First-principles data

Fe on Ga's site next to Sc on Ga's site in wurtzite GaN (space group P63mc) (charge 0, spin 5/2, about C1 symmetry, nucleus: Ga with 4 N at 1.94 to 1.96 Å, 3.2 Å from the atom with the most spin) was studied in DD-PBE0 on HSE06 geometries, where its nuclear quadrupole coupling constant (NQCC) of gallium-69 equals -5.09 MHz and its local spin population from Voronoi analysis equals 0.011 electrons.

Hf on Ga's site next to Li on Ga's site in beta-Ga2O3 (space group C2/m) (charge 0, spin 1/2, on the Ga site with 6 O at a mean 2.00 Å and the Ga site with 6 O at a mean 2.00 Å, about C1 symmetry, nucleus: Ga with 6 O at 1.93 to 2.06 Å, 2.06 Å from the atom with the most spin) was studied in DD-PBE0 on HSE06 geometries, where its nuclear quadrupole coupling constant (NQCC) of gallium-69 equals 19.9 MHz and its local spin population from Voronoi analysis equals -0.006 electrons.